Computed values

formula, symmetry, lab value, functional, result
GeSiAs2, Pm, -, DD-RSH-CAM with spin-orbit coupling, calculated excess of the least direct gap over the band gap by DD-RSH-CAM 0.00 eV
lithium indium telluride, "R-3m, #166", "LiInTe2 (chalcopyrite, I-42d): band gap 1.46 eV", HSE06, calculated least direct gap 0.55 eV